Calculated properties

- Pt2SnZrS8 (space group C2/m, #12): PET-OMat-S (machine-learned potential) lowest Γ-point phonon frequency excluding acoustic modes (imaginary reported as negative) -101.0 1/cm
- L12 ScPd3 (space group Pm-3m): DFT-PBE ΔHf -0.84 eV per atom
- SnMg6As (space group Amm2, #38): DFT-PBEsol average DOS within approximately ±0.2 eV of the Fermi level 0.376 states/eV per atom
- LiNaC2 (space group Imm2, #44), +1% biaxial strain in the (010) plane: PBE+D4 (remark: doubtful) lowest Γ-point phonon frequency excluding acoustic modes (imaginary reported as negative) 182.4 1/cm
- AgAuPt2 (space group P2/m, #10): DFT-PBEsol smallest first-neighbour distance of gold 2.785 Å, maximum first-shell bond length around gold 2.841 Å
- In5P4As (space group I-4, #82), at 6 GPa: DFT-PBE lattice parameter along the a axis 9.209 Å, c 5.825 Å, ρ_calc 5.197 g/cm^3, avg. NN distance rNN 2.513 Å, smallest first-neighbour distance of indium 2.505 Å, maximum first-shell bond length around indium 2.583 Å
- B2 RuV: DFT-PBE average DOS within approximately ±0.2 eV of the Fermi level 1.635 states/eV per atom, mean Fermi velocity ⟨vF⟩ 2.941 10⁵ m/s
- double perovskite TiLa2MgO6, +2% uniaxial strain along [100]: DFT-PBE E_strained − E_unstrained 3.240 meV/atom, tension-positive uniaxial stress 4.257 GPa
- Mo2Se3Te (space group P3m1), +0.5% biaxial strain in the (0001) plane: PBE+D3(BJ) lowest Γ-point phonon frequency excluding acoustic modes (imaginary reported as negative) 30.47 1/cm
- Hf2Zr3CN4 (space group I4mm): PET-OMat-S (machine-learned potential) bulk modulus K 236 GPa
- NbTa3O10 (space group Pm, #6), +4.5% shear strain between [100] and [001]: DFT-PBE (remark: doubtful: the differences between the cells may be largely numerical noise or rounding) orientationally averaged effective hole mass (harmonic average) 2.157 m_e
- AuCa6SiN2 (space group Fm-3m, #225): DFT (r2SCAN) average DOS within approximately ±0.2 eV of the Fermi level 0.575 states/eV per atom, isotropic shear modulus μ (Hill approximation) 39.19 GPa, modulus of elasticity (Hill average) 96.76 GPa, elastic modulus C11 112.8 GPa, elastic modulus C12 34.70 GPa, elastic modulus C44 39.29 GPa
- W2MoSi6 (space group C222), +2.4% biaxial strain in the (100) plane: DFT-PBEsol (remark: without LO-TO splitting) maximum zone-center phonon frequency (no LO-TO splitting) 402 1/cm
- Sn2CuGeO4 (space group Cm, #8): DFT (LDA) average DOS within approximately ±0.2 eV of the Fermi level 0.490 states/eV per atom, max. atomic spin moment ms 0.006 Bohr magnetons
- Hf5N5O2 (space group C2/m, #12), -1.5% uniaxial strain along [010], other dimensions held: vdW-DF2 calculated E_gap 0.00 eV
- PbMg (space group P4/mmm, #123), +1.2% biaxial strain in the (001) plane: DFT-PBE lowest Γ-point phonon frequency excluding acoustic modes (imaginary reported as negative) 133.4 1/cm
- Pd3Co5 (space group Pm, #6), -1% biaxial strain in the (100) plane: SevenNet-l3i5 (machine-learned potential) E_strained − E_unstrained 2.210 meV/atom, average in-plane stress (σxx + σyy)/2 (tensile > 0) -2.784 GPa
- Cd2SSe (space group P-4m2, #115): mBJ calculated E_gap 2.10 eV
- V2Hf2Si3Ge (space group Pm, #6): DFT (r2SCAN) ρ_calc 8.313 g/cm^3, avg. NN distance rNN 2.498 Å, lattice parameter along the a axis 5.044 Å, cell parameter along the b axis 3.637 Å, c 7.107 Å, lattice angle β of the conventional cell 109.4 °
- Mn2SSe (space group R-3m, #166), spins alternating (0001) planes: DFT-PBE magnetic moment 0.00 μB/atom
- W2MoN3 (space group P-6m2), +2% biaxial strain in the (0001) plane: PET-MAD-S 1.6 (machine-learned potential) V/N 10.4 Å3/atom
- TiZrS4 (space group P-4m2, #115): HSE06+D3(BJ) calculated smallest valence-to-conduction band gap at the same k-point 1.158 eV
- CrWO6 (space group P4/mmm, #123): MACE-MPA-0 (machine-learned potential) V/N 13.8 Å3/atom
- wurtzite MgO (space group P63mc, #186), +0.8% uniaxial strain along [0001]: rigid-ion Morse (force field) lowest Γ-point phonon frequency excluding acoustic modes (imaginary reported as negative) 155.9 1/cm
- Nb2TaAsO10 (space group P4mm, #99): DFT-PBE orientationally averaged effective hole mass (harmonic average) 1.426 m_e
- ScBe5 (space group P6/mmm, #191), -1.5% biaxial strain in the (0001) plane: DFT-PBE average DOS within approximately ±0.2 eV of the Fermi level 0.285 states/eV per atom
- Rh (space group P63/mmc): DFT-PBE (remark: without LO-TO splitting) maximum zone-center phonon frequency (no LO-TO splitting) 236 1/cm
- Pt5Co4Pd (space group P4/m): DFT (LDA) calculated E_gap 0.00 eV
- NbTa2HfO8 (space group Imm2, #44), -0.8% biaxial strain in the (100) plane: DFT (r2SCAN) average DOS within approximately ±0.4 eV of the Fermi level 0.276 states/eV per atom, E_strained − E_unstrained 2.736 meV/atom, average in-plane stress (σxx + σyy)/2 (tensile > 0) -4.535 GPa
- LuLiCs2Cl6 (space group R-3m, #166), +2.4% uniaxial strain along [11-20], other dimensions held: HSE06@PBE calculated smallest valence-to-conduction band gap at the same k-point 6.821 eV
- B2 ZnCu: DFT (r2SCAN) calculated E_gap 0.00 eV [lab value: band gap = 0 eV (metallic, no gap)]
- clinocervantite (SbO2): DFT-PBEsol ΔHf -1.44 eV per atom [lab value: Sb2O4 (cervantite, Pna21): formation enthalpy = -907.5 kJ/mol (298.15 K)]